We ran WC on La2CuAuZn4Sn2 (space group Amm2) and found that its mean density of states in a window of roughly ±0.4 eV centred on EF is 0.415 states/eV per atom.
When MgSbSe2I (space group C2/m) (-1.6% uniaxial strain along [100]) is calculated with GGA-PBEsol, the computed band gap Eg is 1.31 eV.
When Al2Tl2SSe3 (space group P3m1) (-2% biaxial strain in the (0001) plane) is calculated with evGW0@r2SCAN, the computed band gap Eg is 0.41 eV.
We ran MS2 on MoZr2C3 (space group P3m1) and found that its mean density of states in a window of roughly ±0.2 eV centred on EF is 0.597 states/eV per atom.
When iron tetranitride (FeN4) (space group P-1) (-2% biaxial strain in the (001) plane) is calculated with GGA-PBEsol (remark: without LO-TO splitting), the highest phonon wavenumber at q = 0 (without LO–TO splitting) is 1220 cm⁻¹.
We ran GGA-PBEsol on lead germanide (PbGe9) (space group R3m) (remark: without LO-TO splitting) and found that its highest phonon wavenumber at q = 0 (without LO–TO splitting) is 275 cm⁻¹.
When NaRbK2OI2 (space group I4mm) is calculated with rSCAN, the average electron effective mass is 0.35 m_0.
When MgMnNi4Au2N2 (space group I4/mmm) is calculated with r²SCAN (remark: not the ground state; without LO-TO splitting), the highest phonon wavenumber at q = 0 (without LO–TO splitting) is 630 cm⁻¹.
When strontium calcium arsenide (SrCa2As2) (space group P-3m1) (+2.4% biaxial strain in the (0001) plane, other dimensions held) is calculated with HSE, the computed minimum direct energy gap is 2.102 eV.
We ran PET-OMAD-S (machine-learned potential) on Pb7Ge9 (space group P3m1) and found that its bulk elastic modulus is 41 GPa.
We ran HSE on intermetallic Cd2AgZn (space group P4mm) (on the lattice of Au2AgZn) and found that its mean density of states in a window of roughly ±0.2 eV centred on EF is 0.170 states/eV per atom.
We ran optPBE-vdW on potassium platinum phosphide (K2PtP2) (space group Cmcm) and found that its enthalpy of formation is -0.58 eV per atom.
We ran HSE on PbSi4C5 (space group I-4) and found that its computed band gap Eg is 2.80 eV.
When antifluorite dimagnesium silicide (-1.5% biaxial strain in the (110) plane) is calculated with HSE, the computed minimum direct energy gap is 2.587 eV, the strain energy is 4.292 meV atom⁻¹ and the mean in-plane stress σ∥ (positive = tensile) is -2.221 GPa. When unstrained Mg2Si (Fm-3m) is measured, the smallest direct gap is 2.17 eV.
When Pb4GeTe5 (space group I4/mmm) is calculated with r²SCAN, the average electron effective mass is 1.07 m_0.
When tungsten niobium antimonide (W2NbSb) (space group P42/mmc) is calculated with LDA, the enthalpy of formation is 0.14 eV per atom.
When Mg2Cd4ZnS7 (space group R3m) is calculated with PET-MAD-S 1.6+D3(BJ) (machine-learned potential) (remark: without LO-TO splitting), the highest phonon wavenumber at q = 0 (without LO–TO splitting) is 410 cm⁻¹.
When Ti2PdCoZn2In2 (space group P-4m2) is calculated with PET-OMat-S (machine-learned potential) (remark: without LO-TO splitting), the highest phonon wavenumber at q = 0 (without LO–TO splitting) is 258 cm⁻¹.
When Hf2Mo (space group I4/mmm) is calculated with r²SCAN, the enthalpy of formation is 0.00 eV per atom.
When tantalum nickel copper silicide (TaNiCuSi2) (space group I-4m2) is calculated with HISS (remark: without LO-TO splitting), the highest phonon wavenumber at q = 0 (without LO–TO splitting) is 596 cm⁻¹.
We ran HSE on CaMnCr4Se8 (space group F-43m) (-0.5% uniaxial strain along [111]) and found that its lowest optical phonon frequency at Γ (imaginary shown as negative) is 83.09 cm⁻¹.
We ran DD-r2SCANH on zinc aluminum indium oxide (ZnAlInO4) (space group Imma) and found that its computed band gap Eg is 5.15 eV.
When intermetallic Y4CuIr3 (space group Im-3m) is calculated with LDA, the mean density of states in a window of roughly ±0.4 eV centred on EF is 0.488 states/eV per atom and the energy relative to the composition-weighted average of YIr and YCu in their Pm-3m forms is -30.27 meV atom⁻¹.
When rubidium scandium zinc chloride (RbScZnCl6) (space group P312) is calculated with r2SCAN+rVV10 (remark: doubtful), the average electron effective mass is 2.17 m_0.